DFT results

When AgGaTeSe in I212121 is calculated with G0W0 from r2SCAN (with r2SCAN's spin-orbit coupling added), the computed excess of the least direct gap over the band gap by G0W0 with spin-orbit coupling is 0.00 eV.

When chalcopyrite magnesium germanium diarsenide is calculated with G0W0 from r2SCAN (with r2SCAN's spin-orbit coupling added), the computed excess of the least direct gap over the band gap by G0W0 with spin-orbit coupling is 0.00 eV.